Simulation summary

r2SCAN+rVV10 with HSE06 band edges predicts that P2/c MgWO4(010) on P63/mmc InSe(0001) has a valence band step from InSe to MgWO₄ of -2.66 eV and a conduction band step from InSe to MgWO₄ of 1.04 eV. r2SCAN+rVV10 with HSE06 band edges predicts that a NaF(100) [Fm3̄m]/HfSiO₄(110) [I4₁/amd] heterostructure has a valence band step from HfSiO₄ to NaF of -0.07 eV and a conduction band step from HfSiO₄ to NaF of 1.47 eV. r2SCAN+rVV10 with HSE06 band edges predicts that a Mg₂Ge(110) [Fm3̄m]/KPrO₂(101̄4) [R3̄m] heterostructure (remark: 4f levels left out) has a valence band step from KPrO₂ to Mg₂Ge of 3.49 eV and a conduction band step from KPrO₂ to Mg₂Ge of -1.12 eV. r2SCAN+rVV10 with HSE06 band edges gives I4mm Pb2ZrTiO6(110) [perovskite (100)] on Fd-3m ZnCr2O4(100) a valence band step from ZnCr₂O₄ to Pb₂ZrTiO₆ of 0.35 eV.